First-principles data

1. Hf0.5Zr0.5O2:(Ga,P) in the polar Pca2₁ phase, on 3.12% and 3.12% of cation sites respectively, stress-free, one quasi-random Hf15Zr15GaPO64 cell: r2SCAN+rVV10 effective coordination number of gallium 5.0, average bond length of Ga 1.992 Å, effective coordination number of hafnium 6.5, average bond length of Hf 2.119 Å, effective coordination number of zirconium 6.5, average bond length of Zr 2.138 Å